Compound	Space group	Case	Method	Calculated energy band gap [eV]	measured
CoPt	P4/nmm	(1 0 1) face, 10.0 Å thin film	DFT-HSE06	0.0	bulk CoPt (phase not stated): band gap 0 eV (metallic, no gap)
LiSnBr3	P2_1/m	(0 1 0) face, 6.5 Å thin film	HISS	3.2	-